First-principles data

| Formula | Symmetry | Theory | Atomic volume [Å³ per atom] |
|---|---|---|---|
| SnBr2 | C2/m, no. 12 | r2SCAN+rVV10 | 31.2 |
| Al3BP4 | R3m, no. 160 | HSE06 | 18.3 |